Calculated properties

GLLB-SC predicts that In2Al2PAs3 (Cmm2) (+3% biaxial strain in the (001) plane) has a theoretical smallest direct gap of 1.675 eV.
TASK predicts that monoclinic InGaAl8As4P6 (Pm, #6) (-0.75% biaxial strain in the (001) plane) has a theoretical smallest direct gap of 2.227 eV.
r²SCAN+D3(BJ) predicts that TiSnPtSe6 (R3) (on the lattice of TiSnPtS6) has a theoretical smallest direct gap of 0.584 eV.
HSE gives IrN2 (P21/c) (-2.25% biaxial strain in the (100) plane) a theoretical smallest direct gap of 1.826 eV and a mean in-plane stress, positive in tension of -25.31 GPa.
vdW-DF3-opt2 gives monoclinic Tl2YBiS4 (P2/m, #10) (on the lattice of K2YBiS4) a theoretical smallest direct gap of 1.241 eV.
HSE06+D3(BJ) predicts that triclinic C5H5NTe3 (P-1, #2) has a theoretical smallest direct gap of 0.775 eV.
HSE gives hexagonal CaPdO3 (P63mc, #186) a theoretical smallest direct gap of 3.628 eV and a hole mass (harmonic mean over directions) of 1.995 m_e.
LDA predicts that monoclinic SiGe5N8 (Pm, #6) (+1.8% shear strain between [001] and [010]) has a theoretical smallest direct gap of 2.688 eV.